Computed values

We ran LC-ωPBE-D3(BJ)/SMD//B3LYP-D4 on the aqueous cleavage of the Ge-Si bond of GeH(OH)2-SiH3 (a cluster model of SiGe) by water (helped by H3PO4) (3 further explicit waters, etchant at 1 mol/L, direct path with no adduct) (remark: this method missed its lab check; the change with temperature is unreliable; ωB97M-V's barriers for Ge and SiGe are far above those from measured etch rates) and found that its decadic logarithm of the Eyring–Polanyi rate per bond in s⁻¹ at 80 °C with etchant at 1 mol dm⁻³ is -14.1 and its decadic logarithm of the Eyring–Polanyi rate per bond in s⁻¹ at 160 °C with etchant at 1 mol dm⁻³ is -11.2.

We ran r²SCAN-D4/SMD//B3LYP-D4 on the Sn–N bond-breaking step in wet etching of surface-oxidized tin nitride by aqueous H₂O₂ (SnF₃-NHSn(OH)₃ cluster, no O–O scission) (3 additional explicit H₂O, etchant at 1 mol L⁻¹, path starting with binding of the new group at the metal center) (remark: this method missed its lab check; the change with temperature is unreliable; the metal has fewer neighbors than in many solids, so may react far more easily than its film; the metal may hold too few waters; ωB97M-V's barriers on metals are below measured ones; forms with a further bridge, which can be much lower, were left out) and found that its decadic logarithm of the Eyring–Polanyi rate per bond in s⁻¹ at 80 °C with etchant at 1 mol dm⁻³ is 0.6.

When the Si–Si bond-breaking reaction in H2O solution between the NH₂O⁻ anion and a corner SiH-Si unit of the H-saturated Si10 cage representing a silicon (111) facet (with 3 extra explicit water molecules and 1 M etchant, via an associative route) is calculated with LC-ωPBE-D3(BJ)/SMD//B3LYP-D4 (remark: this method missed its lab check; the change with temperature is unreliable), the decadic logarithm of the Eyring–Polanyi rate per bond in s⁻¹ at 80 °C with etchant at 1 mol dm⁻³ is -1.7.

We ran LC-ωPBE-D3(BJ)/SMD//B3LYP-D4 on the rupture of the Si–N linkage of Si(NH₂)₃–NH₂ (a molecular model of silicon nitride) on reaction with the F⁻ ion in water (with 4 extra explicit water molecules and 1 M etchant, via an associative route) (remark: this method missed its lab check; the change with temperature is unreliable; ωB97M-V's Si-N barriers are far below those from measured etch rates) and found that its decadic logarithm of the Eyring–Polanyi rate per bond in s⁻¹ at 80 °C with etchant at 1 mol dm⁻³ is 2.7.

We ran LC-ωPBE-D3(BJ)/SMD//B3LYP-D4 on the water-induced splitting of the Si–N linkage of Si(NH₂)₂(OH)-NHSiH₃ (a molecular model of silicon nitride) in aqueous media (1 additional explicit water molecule(s), neat water, associative pathway) (remark: this method missed its lab check; the change with temperature is unreliable; ωB97M-V's Si-N barriers are far below those from measured etch rates) and found that its log10 k (Eyring, per bond, k in s⁻¹, 80 °C, pure water) is 1.0 and its log10 k (Eyring, per bond, k in s⁻¹, 160 °C, pure water) is 1.7.

When the aqueous-phase reaction Si(OH)₃-Si(SiH₃)₂GeH₃ + F⁻ (Si–Si cleavage, SiGe cluster model) (with 3 extra explicit water molecules and 1 M etchant, via an associative route) is calculated with ωB97M-V/C-PCM//B3LYP-D4 (remark: this method missed its lab check; the change with temperature is unreliable), the decadic logarithm of the Eyring–Polanyi rate per bond in s⁻¹ at 80 °C with etchant at 1 mol dm⁻³ is 4.7.

We ran PBE0-D3(BJ)/SMD//B3LYP-D4 on the aqueous cleavage of the Ge-Ge bond of GeH(OH)2-GeH3 (a cluster model of germanium) by HF2⁻ with NH4⁺ (3 further explicit waters, etchant at 1 mol/L, its parts already together, associative path) (remark: this method missed its lab check; the change with temperature is unreliable; ωB97M-V's barriers for Ge and SiGe are far above those from measured etch rates) and found that its common logarithm of the transition-state theory (TST) rate per bond per second with 1 molar pre-associated etchant at 80 °C is -8.2.

When the aqueous oxidation of the Ge-Ge bond of Ge(OGeH3)(GeH3)2-GeH3 (a cluster model of germanium under its native oxide) by HO2⁻ (with 3 extra water molecules treated explicitly, 1 mol L⁻¹ etchant, oxidation via a multistep mechanism) is calculated with LC-ωPBE-D3(BJ)/SMD//B3LYP-D4 (remark: this method missed its lab check; the change with temperature is unreliable; ωB97M-V's barriers for Ge and SiGe are far above those from measured etch rates), the decadic logarithm of the Eyring–Polanyi rate per bond in s⁻¹ at 80 °C with etchant at 1 mol dm⁻³ is -4.4.

We ran PBE0-D3(BJ)/SMD//B3LYP-D4 on the aqueous cleavage of the Si-O bond of SiH(SiH3)2-OH (a cluster model of silicon) by OH⁻ (with 3 extra explicit water molecules and 1 M etchant, via an associative route) (remark: this method missed its lab check; the change with temperature is unreliable) and found that its decadic logarithm of the Eyring–Polanyi rate per bond in s⁻¹ at 80 °C with etchant at 1 mol dm⁻³ is 4.4.

We ran LC-ωPBE-D3(BJ)/SMD//B3LYP-D4 on the aqueous Ge(SiH₃)₃-OH + F⁻ reaction (Ge–O cleavage, SiGe cluster model) (with 3 extra explicit water molecules and 1 M etchant, via an associative route) (remark: this method missed its lab check; the change with temperature is unreliable; rough, as its top isn't a saddle) and found that its decadic logarithm of the Eyring–Polanyi rate per bond in s⁻¹ at 80 °C with etchant at 1 mol dm⁻³ is -1.8.

When the aqueous cleavage of the B-O bond of B(OH)2-OSi(OH)3 (a cluster model of borosilicate glass) by F⁻ (1 further explicit water, etchant at 1 mol/L, associative path) is calculated with DLPNO-CCSD(T)/CBS//B3LYP-D4 plus ωB97M-V/SMD solvation (remark: this method missed its lab check; the change with temperature is unreliable; with so few waters the barrier may be far off), the decadic logarithm of the Eyring–Polanyi rate per bond in s⁻¹ at 80 °C with etchant at 1 mol dm⁻³ is 1.2.

We ran DLPNO-CCSD(T)/CBS//B3LYP-D4 plus ωB97M-V/SMD solvation on the aqueous oxidation of the Si-H bond of SiH2(CH3)-H (a cluster model of hydrogen-rich SiC or SiCO) by peracetic acid (3 further explicit waters, etchant at 1 mol/L, multistep oxidation) (remark: this method missed its lab check; the change with temperature is unreliable) and found that its decadic logarithm of the Eyring–Polanyi rate per bond in s⁻¹ at 80 °C with etchant at 1 mol dm⁻³ is -9.7.

We ran PBE0-D3(BJ)/SMD//B3LYP-D4 on H₂PO₄⁻-assisted hydrolysis of the Si–O bond in SiF₃-OSiH₃ (SiO₂ cluster model) in aqueous solution (with 3 extra explicit water molecules and 1 M etchant, via an associative route) (remark: this method missed its lab check; the change with temperature is unreliable; another of the molecules may react from a side branch more easily) and found that its decadic logarithm of the Eyring–Polanyi rate per bond in s⁻¹ at 80 °C with etchant at 1 mol dm⁻³ is 6.3.

When Ti–O bond cleavage in Ti(OH)F₂-OTi(OH)₃ (a cluster model of TiO₂) by HF in aqueous solution (3 additional explicit H₂O, etchant at 1 mol L⁻¹, path starting with binding of the new group at the metal center) is calculated with PBE0-D3(BJ)/SMD//B3LYP-D4 (remark: this method missed its lab check; the change with temperature is unreliable; rough, as its top isn't a saddle; the metal has fewer neighbors than in many solids, so may react far more easily than its film; the metal may hold too few waters; ωB97M-V's barriers on metals are below measured ones; forms with a further bridge, which can be much lower, were left out), the decadic logarithm of the Eyring–Polanyi rate per bond in s⁻¹ at 80 °C with etchant at 1 mol dm⁻³ is 3.7.

We ran PBE0-D3(BJ)/SMD//B3LYP-D4 on the aqueous cleavage of the Si-Si bond of SiH(NH2)2-SiH3 (a cluster model of silicon-rich nitride) by F⁻ (with 3 extra explicit water molecules and 1 M etchant, via an associative route) (remark: this method missed its lab check; the change with temperature is unreliable) and found that its decadic logarithm of the Eyring–Polanyi rate per bond in s⁻¹ at 80 °C with etchant at 1 mol dm⁻³ is 2.6.

When the aqueous cleavage of the Si-Cl bond of Si(SiH3)3-Cl (a cluster model of silicon after a halogen's etch) by F⁻ (1 further explicit water, etchant at 1 mol/L, associative path) is calculated with ωB97M-V/C-PCM//B3LYP-D4 (remark: this method missed its lab check; the change with temperature is unreliable; rough, as its top isn't a saddle; with so few waters the barrier may be far off), the decadic logarithm of the Eyring–Polanyi rate per bond in s⁻¹ at 80 °C with etchant at 1 mol dm⁻³ is 7.8.